compound, space group, system, method, remark, result
surface reaction BHF2_ads → BF2_ads + H_ads on single-crystal Mo(110), -, -, harmonic transition-state theory on r2SCAN+rVV10//rev-vdW-DF2, the same calculation in rev-vdW-DF2 missed its lab check on barriers, "log10(k1/s⁻¹), forward step, T = 200 °C 12.0; log10(k1/s⁻¹), forward step, T = 300 °C 12.3; log10(k1/s⁻¹), forward step, T = 400 °C 12.5; 300 °C reverse rate constant per site at unit coverages, log10(k/s⁻¹) 11.0; common logarithm of the reaction probability per molecule striking the surface from the gas at 300 °C 0.0"
amorphous indium gallium zinc oxide with an atomic ratio of In:Ga:Zn = 4:1:1, -, "Ga atom (with a share of the trapped electrons; neighbours O at 1.84, 1.89 and 1.97 Å; nearest metal In at 2.71 Å; 2.24 Å from the defect) at an O vacancy holding one H (charge -1; as H on metal; the missing O was bonded to 2 In and 2 Ga; nearest metals Ga at 1.8 Å, Ga at 2.2 Å, In at 2.3 Å, In at 2.3 Å and Ga at 3.4 Å)", LAK ΔSCF on r2SCAN geometries, "not checked against measurements; a learned potential made the glass; the structure isn't a minimum in HSE06; it may ionize in a larger cell; metals trap two of the electrons, and in HSE06 such forms are almost never as stable as charge +1; without the cell's charged background, about 0.2 eV higher per unit of positive charge", Ga 2p binding energy relative to the average for gallium in the defect-free film -0.08 eV
gas-phase electron-impact dissociative ionization Nb(OH)3 + e⁻ → OH⁺ + Nb(OH)2 + 2e⁻, -, -, r2SCAN-D4//ωB97X-D3(BJ), not checked against measurements; a ground state's spin is unsure, thermochemical onset at 0 K 17.22 eV
anatase TiO2 with 1 Be for Ti and 2 Sb for Ti in 8 formula units, -, "lowest arrangement found, stress-free, space group P1, the ideal anatase cell's axes a ≤ b, single domain at 0 K and fixed strain", r2SCAN+rVV10 with PBEsol's Born charges and ε∞, this method missed its lab check, isotropic average of the static dielectric tensor 26.2; static dielectric tensor component εaa 23.1; static dielectric constant along b 39.7; εc(0) 15.7
one O2 molecule on free-standing monolayer 1H-MoS2 with one S vacancy in the upper face, -, -, RPBE-D3(0) on r2SCAN+rVV10 geometries, "r2SCAN+rVV10 missed its lab check on the few such cases measured; bonds of the sheet break open; one such state, which may not be the lowest", energy relative to the free gas (dissociated and chemisorbed) -2.90 eV
ZnGaInO₄, #10, "Tc replacing Ga, Ga and Zn ordered in rows, charge +3, spin 1/2, about Cs symmetry, nucleus: Tc with 5 O at 1.76 to 2.11 Å, part of the defect and with the most spin", r2SCAN on HSE06 geometries, "transition-metal guests' couplings missed their lab check; the orbital term is left out, and may be large", axial ⁹⁹Tc hyperfine coupling b (A∥ = a + 2b) -116 MHz
gaseous SiMe2(NC4H8), -, name: dimethyl(pyrrolidino)silicon, ωB97M-V without VV10//ωB97X-D3(BJ), not checked against measurements, rotationally averaged electronic polarisability in the static limit 17.4 Å³
isolated neutral C–Cl atom pair, -, lowest-energy spin-unrestricted solution found, scalar-relativistic CCSD(T), unlike r2SCAN's, difference between the numbers of majority- and minority-spin electrons at 0.7 Å 1
water-solvated C4H5NO2, -, "singlet, protonated at amide N; ligand, in any protonation state: succinimidate", B3LYP-D4/C-PCM with no outer waters, -, N–H bond length for the most positively charged H 1.021 Å; zero-point vibrational energy (ZPVE) 239.9 kJ/mol
AlH(N(CH3)3)* on Ir(111), -, -, RPBE//rev-vdW-DF2, the same calculation in rev-vdW-DF2 missed its lab check; a bond is so stretched that an adsorbate may be little more than its pieces, "ΔE_form (ref. Al(s), CH4(g), NH3(g), H2(g)) 0.65 eV"
AlOs, Pm-3m, "randomly distributed Al vacancies, concentration 12% on the aluminum sublattice, 6.1 per 100 sites overall", DFT (PBEsol), -, "r.m.s. atomic displacement √⟨u²⟩ relative to the lattice sites 0.16 Å; largest principal strain against the perfect crystal at equal volume (in any cell, uncertain by up to 2 points) 0.6 %"
wurtzite Al0.67Sc0.33N containing 16.7 at.% gallium relative to total cations, -, "(0001) thin film under +3% biaxial strain, one quasirandom Al24Sc16Ga8N48 supercell", DFT (PBEsol), the same calculation in r2SCAN+rVV10 missed its lab check, thickness-mode electromechanical coupling coefficient kt² 38.8 %